Simulation summary

Calculations on MgZrN2(110) surface in I41/amd (4.7 Å slab) with PBEsol yield an ionization potential of 3.7 eV.

Calculations on Ba3MoO6(010) surface in C2/m (9.1 Å slab) with r²SCAN+D3(BJ) (remark: doubtful: the cells may differ in a second way, such as a distortion that only some of them made, so their differences needn't come from the stated change) yield an ionization potential of 4.9 eV.

Calculations on Pb4SnSeTe4(11-20) surface in R-3m (9.0 Å slab) with r2SCAN yield an ionization potential of 4.8 eV.

Calculations on a 2D sheet of WTe2 in P-6m2 (N = 3 layers) with r²SCAN+rVV10 (remark: doubtful) yield an ionization potential of 4.9 eV.

With TASK, we obtain for the (010) surface of InAlN2 in Pna21 (10.0 Å film) an ionization potential of 5.5 eV.

With PBEsol, we obtain for Cd2GeSe4(101) surface in I-42m (10.5 Å slab) an ionization potential of 5.8 eV.

Calculations on a 2D sheet of WMoSSe3 in P21/m (layer number N = 1) with rVV10 (remark: doubtful) yield an ionization potential of 5.6 eV.

With PBEsol, we obtain for the (010) surface of MgCdSSe in Pmc21 (7.2 Å film) an ionization potential of 6.1 eV.

Calculations on a 2D sheet of In2Ga4Te3S3 with PBEsol+D3 (remark: doubtful) yield an ionization potential of 5.6 eV.

With LDA, we obtain for TiGeO4(100) surface in I-4m2 (5.6 Å slab) an ionization potential of 7.0 eV.

Calculations on a 2D sheet of Pt2SSe2Te in P21 (N = 2 layers) with HSE12+SOC (remark: doubtful) yield an ionization potential of 6.3 eV.

Calculations on the (100) surface of BaMg2As2 in I4/mmm (17.2 Å film) with LDA yield an ionization potential of 4.0 eV.